First-principles data

Q: What does DFT (PBEsol) give for a carbon dopant on a nitrogen site (site 1 of 2) in β-trisilicon tetranitride (on 1 of 16 sublattice sites)?
A: The substitution energy is 3.81 eV.

Q: What does rev-vdW-DF2 give for Mn substituting for Ti in TiTaTe4 (space group P-3m1) (1 in 4)?
A: The density of states within about 0.4 eV of the Fermi level is 0.592 states/eV per atom, the spin polarisation near the Fermi level is -2.21 %, the net spin moment of the cell is 2.306 μB and the largest spin moment on one atom is 2.759 μB.

Task: estimate the rev-vdW-DF2 result for KYF4 (potassium yttrium tetrafluoride) (space group R-3m).
Answer: calculated band gap 7.18 eV

Q: What does DFT (PBEsol) give for MoWSi4 (space group Cmmm)?
A: The density of states within about 0.4 eV of the Fermi level is 0.124 states/eV per atom.

Q: What does PET-OMat-S (machine-learned potential) give for the (11-20) surface of NiAg (space group P-6m2) (6.7 Å film)?
A: The surface energy is 1.11 J/m².

Task: estimate the DFT (r2SCAN) result for a (001)-oriented NaCl-type lithium bromide surface (thickness t = 8.3 Å).
Answer: surface energy 0.16 J/m²

Q: What does DFT (r2SCAN) give for LaLuSc2Al4O12 (space group C2/m)?
A: The calculated band gap is 4.21 eV.

Q: What does DFT (PBEsol) give for SnCa2ZnHf4O12 (space group Immm)?
A: The calculated band gap is 3.30 eV.

Q: What does DFT-LDA give for neutral tin on the germanium site in Sn3Ge3N8 (space group R-3m) (28-atom simulation cell, with respect to the elemental phases) (remark: doubtful: it includes the strain energy of another functional's geometry)?
A: The defect formation energy is 0.54 eV.

Task: estimate the mBJ result for a nickel dopant on a zinc site (site 1 of 3) in Mg3Zn5O8 (space group Amm2) (20% Ni-doped).
Answer: net spin moment of the cell 2 μB and largest spin moment on one atom 1.805 μB

Task: estimate the DFT (r2SCAN) result for a (111)-oriented bcc indium metal surface (thickness t = 20.4 Å) (remark: doubtful).
Answer: density of states within about 0.2 eV of the Fermi level 0.353 states/eV per atom

Q: What does DFT-LDA give for the (001) surface of SrSi2 (strontium disilicide) (space group P4132) (thickness t = 6.5 Å) (remark: doubtful: it includes the strain energy of another functional's geometry)?
A: The surface energy is 1.06 J/m².